[SevenNet-l3i5 (machine-learned potential)] (001) SrMgSn surface in Pnma, 8.7 Å thin film: specific surface energy = 0.51 J m-2
[SG4] (110) Hf₄RuZn₃ surface in P4/mmm, 11.5 Å thin film (remark: doubtful: it includes the strain energy of another functional's geometry): specific surface energy = 2.05 J m-2
[TM] (112̄0) BaIrAlO₆ surface in P312, 10.1 Å thin film (remark: doubtful: it includes the strain energy of another functional's geometry): specific surface energy = 0.80 J m-2
[HSE06] (101) La₂Sc₄Ge₃O₂ surface in I4/mmm, 12.6 Å thin film (remark: doubtful: it includes the strain energy of another functional's geometry): specific surface energy = 1.18 J m-2
[MS-B86bl] (100) SrPdAgAs₂ surface in P4/nmm, 6.6 Å thin film (remark: doubtful: it includes the strain energy of another functional's geometry): specific surface energy = 0.81 J m-2
[r2SCAN] Ba2GeO4 in I4/mmm, (001) surface, 12.9 Å film: specific surface energy = 0.38 J m-2
[r2SCAN+SOC] (101̄1) RuIr₄ surface in R3̄m, 9.3 Å thin film (remark: doubtful: it includes the strain energy of another functional's geometry): specific surface energy = 3.06 J m-2
[r2SCAN] (110) Ta₂Pd₃ surface in I4/mmm, 7.9 Å thin film: specific surface energy = 2.33 J m-2
[r2SCAN+rVV10] (010) LaCoC₂ surface in Cc, 10.8 Å thin film: specific surface energy = 1.59 J m-2
[SCAN+rVV10] (110) Pd₂Au₂Ag₃ surface in C2/m, 3.7 Å thin film (remark: doubtful: it includes the strain energy of another functional's geometry): specific surface energy = 1.67 J m-2
[PBEsol] (110) Fe₃Co₃Ni surface in I4mm, 3.5 Å thin film: specific surface energy = 2.79 J m-2
[HSE06] (112̄0) Co₂PdNi surface in P6̄m2, 6.4 Å thin film (remark: doubtful: it includes the strain energy of another functional's geometry): specific surface energy = 1.32 J m-2
[HSE06] (100) Fe₃N₂ surface in Pnma, 5.7 Å thin film (remark: doubtful: it includes the strain energy of another functional's geometry): specific surface energy = 1.51 J m-2
[N12] (101̄0) Sc₄Pd₂AgIn surface in R3̄m, 6.8 Å thin film (remark: doubtful: it includes the strain energy of another functional's geometry): specific surface energy = 1.40 J m-2
[r2SCAN] (010) Sr₃As₂ surface in Immm, 8.9 Å thin film: specific surface energy = 0.45 J m-2
[LAK] (101̄0) In₂GaN₃ surface in P3̄m1, 11.0 Å thin film (remark: doubtful: it includes the strain energy of another functional's geometry): specific surface energy = 1.93 J m-2
[HISS] (101̄1) Nb₃N₂ surface in R3̄c, 4.3 Å thin film (remark: doubtful: it includes the strain energy of another functional's geometry): specific surface energy = 2.51 J m-2
[LDA] (112̄0) Zr₃C surface in R3̄m, 6.5 Å thin film (remark: doubtful: it includes the strain energy of another functional's geometry): specific surface energy = 2.23 J m-2
[PBEsol] (010) Sc₃Cu surface in Pnma, 13.0 Å thin film: specific surface energy = 1.57 J m-2
[HSE06] HfTi3As2P2 in P3m1, (11-20) surface, 7.1 Å film (remark: doubtful: it includes the strain energy of another functional's geometry): specific surface energy = 1.73 J m-2
[HSE06] (101̄0) InAl₂P₂As surface in P6₃mc, 10.4 Å thin film: specific surface energy = 0.61 J m-2
[r2SCAN] (0001) Au₃In₃Sb surface in R3̄, 11.2 Å thin film: specific surface energy = 0.46 J m-2
[PBEsol] (110) BaCu₄P₂ surface in C2/m, 3.8 Å thin film: specific surface energy = 1.03 J m-2
[HSE06] (001) SrAg₂Te₂ surface in C2/c, 10.1 Å thin film: specific surface energy = 0.15 J m-2
[r2SCAN+SOC] (110) Ta₃Mo₂ surface in I4/mmm, 6.8 Å thin film (remark: doubtful: it includes the strain energy of another functional's geometry): specific surface energy = 2.85 J m-2
[r2SCAN] (001) Ta₄InSe₄S₄ surface in F4̄3m, 15.6 Å thin film: specific surface energy = 0.28 J m-2
[PET-MAD-S 1.6 (machine-learned potential)] In2ZrCl6 in C2/m, (001) surface, 11.5 Å film (remark: doubtful): specific surface energy = 0.02 J m-2
[r2SCAN] (101̄0) C14 TiZn₂ surface, 13.0 Å thin film: specific surface energy = 1.73 J m-2
[PBEsol] (101̄1) Co₂Cu₂Al surface in R3̄m, 4.4 Å thin film: specific surface energy = 1.99 J m-2
[PET-MAD-S 1.6 (machine-learned potential)] (112̄0) Sc₃Zn₂Ga surface in P3̄m1, 4.7 Å thin film: specific surface energy = 1.40 J m-2
[SOGGA] (110) TaRu₅Si₄ surface in P4/mmm, 4.1 Å thin film (remark: doubtful: it includes the strain energy of another functional's geometry): specific surface energy = 2.54 J m-2
[N12] Co3Cu2Al2 in R3m, (11-20) surface, 5.2 Å film (remark: doubtful: it includes the strain energy of another functional's geometry): specific surface energy = 1.81 J m-2